First-principles data

Calculations on a surface N atom (bonded to 2 Si, and to Zr of the adsorbate; 0.2 Å below the adsorbate-free surface's top heavy atom; one of 3 alike) beside intact adsorbed Zr(NMe2)4 on bare (0001)-oriented β-Si3N4 surface (adsorbate coverage of 0.67 per nm²) with r²SCAN+rVV10 (remark: the surface is metastable, as it has a lower form; partly dissociated, with a bond stretched by over 18%) yield a smallest bonded N–Si distance of 1.69 Å, a longest N–Si bond length of 1.74 Å and a nitrogen–zirconium bond distance to the adsorbate of 2.36 Å.